{"formula": "thermal ALD of Al3Ta on Al-terminated Al3Ta(110) from Ta(N(CH3)2)5, then Al(CH3)2Cl, then H2", "case": "doses: 10 Pa for 2 s then 100 Pa for 10 s then 100 Pa for 10 s, with 5 s purges", "xc": "a mean-field microkinetic model on RPBE//rev-vdW-DF2 (worse than guessing on published processes)", "remark": "this model missed its lab check; the model has no sink for the precursor's carbon, so any that stays limits growth; saturation is unsure, as dense layers rebuild the surface; no growth of Al3Ta; that may be false, as this functional puts deposition too far uphill; the co-reactant alone keeps depositing its own metal; not yet steady", "net Al growth per cycle at 300 °C [atoms/nm²]": 0.67, "net Ta growth per cycle at 300 °C [atoms/nm²]": 0.00}
{"formula": "thermal ALD process for RuAl with RuO₄ as the first precursor and Al(CH₃)₃ as the second reactant on Al-terminated RuAl(100)", "case": "doses: 10 Pa for 2 s then 100 Pa for 10 s, with 5 s purges", "xc": "a mean-field microkinetic model on rev-vdW-DF2 (worse than guessing on published processes)", "remark": "this model missed its lab check; saturation is unsure, as dense layers rebuild the surface; no growth of RuAl, with solid Al2O3 favoured; that may be false, as this functional puts deposition too far uphill", "net Al growth per cycle at 100 °C [atoms/nm²]": 0.00, "net Ru growth per cycle at 100 °C [atoms/nm²]": 0.00, "net Al growth per cycle at 200 °C [atoms/nm²]": 0.00, "net Ru growth per cycle at 200 °C [atoms/nm²]": 0.00}